DFT results

transition-state theory on r2SCAN+rVV10 predicts that an isolated Ru adatom on W(110) with 25% In in the top layer (remark: not checked against measurements; the added element's arrangement is assumed) has a hop frequency per pathway in the easiest direction at 25 °C of 2.2e-19 s⁻¹, a hop frequency per pathway in the easiest direction at 100 °C of 3.8e-13 s⁻¹, a hop frequency per pathway in the easiest direction at 250 °C of 5e-06 s⁻¹ and a hop frequency per pathway in the easiest direction at 400 °C of 0.044 s⁻¹. transition-state theory on RPBE with r2SCAN+rVV10's prefactor gives a single copper adatom on copper (111) with a quarter-monolayer oxygen coverage (remark: not checked against measurements; the added element's arrangement is assumed) a hop frequency per pathway in the easiest direction at 25 °C of 0.45 s⁻¹, a hop frequency per pathway in the easiest direction at 100 °C of 210 s⁻¹, a hop frequency per pathway in the easiest direction at 250 °C of 230000 s⁻¹ and a hop frequency per pathway in the easiest direction at 400 °C of 1.1e+07 s⁻¹. transition-state theory on RPBE with r2SCAN+rVV10's prefactor gives Ir/Ru(0001) (single adatom, 1.5% biaxial compression) (remark: not checked against measurements) a hop frequency per pathway in the easiest direction at 25 °C of 130000 s⁻¹, a hop frequency per pathway in the easiest direction at 100 °C of 3.7e+06 s⁻¹, a hop frequency per pathway in the easiest direction at 250 °C of 1.8e+08 s⁻¹ and a hop frequency per pathway in the easiest direction at 400 °C of 1.5e+09 s⁻¹. transition-state theory on RPBE with PBEsol's prefactor gives a single Ti adatom on two layers of pseudomorphic Ti on Ta(110) (remark: not checked against measurements; the added element's arrangement is assumed; only a scale, as the barrier is under 3 kT) a hop frequency per pathway in the easiest direction at 400 °C of 9.8e+10 s⁻¹. transition-state theory on r2SCAN+rVV10 with rev-vdW-DF2's prefactor gives a Mg monomer on the bare TiN(111) surface with Ti termination (remark: this method missed its lab check on barriers; the program warned about an electronic state; the slab's magnetism may be an artefact; only a scale, as the barrier is under 3 kT) a hop frequency per pathway in the easiest direction at 25 °C of 5.7e+11 s⁻¹, a hop frequency per pathway in the easiest direction at 100 °C of 7.5e+11 s⁻¹, a hop frequency per pathway in the easiest direction at 250 °C of 1e+12 s⁻¹ and a hop frequency per pathway in the easiest direction at 400 °C of 1.2e+12 s⁻¹. transition-state theory on r2SCAN+rVV10 gives W/Mo(110) (single adatom, 1.5% biaxial compression) (remark: not checked against measurements) a hop frequency per pathway in the easiest direction at 25 °C of 1.8 s⁻¹, a hop frequency per pathway in the easiest direction at 100 °C of 450 s⁻¹, a hop frequency per pathway in the easiest direction at 250 °C of 250000 s⁻¹ and a hop frequency per pathway in the easiest direction at 400 °C of 8.1e+06 s⁻¹. transition-state theory on r2SCAN+rVV10 predicts that a single Ir atom adsorbed on Rh(100) (remark: this method missed its lab check on barriers; the program warned about an electronic state; functionals disagree on its spin) has a hop frequency per pathway in the easiest direction at 25 °C of 1.8e-08 s⁻¹, a hop frequency per pathway in the easiest direction at 100 °C of 0.00020 s⁻¹, a hop frequency per pathway in the easiest direction at 250 °C of 7.8 s⁻¹ and a hop frequency per pathway in the easiest direction at 400 °C of 2800 s⁻¹.